First-principles data

rev-vdW-DF2 predicts that the band of the antisymmetric Si-C stretch of CH3 bonded to Si (mixed with the rock of CH3 bonded to Si; skeletal bend at Si bonded to two C, N and O; one mode per cell) at the reacting site after the step O-H* + SiMe2(NMe2)2 → O-SiMe2(NMe2)* + HNMe2 on (101)-oriented alpha-cristobalite SiO2 with 4.9 Q3 Si-OH surface sites per nm² (lateral cell size 1.6 nm²) (remark: not checked against measurements; the product may have lower forms) has an IR intensity per cell with the field normal to the surface of 4.4 km/mol.